| crystal | symmetry | method | remark | average electron effective mass [mₑ] |
|---|---|---|---|---|
| NaAlPH | Cmc2_1 | r2SCAN | doubtful | 0.41 |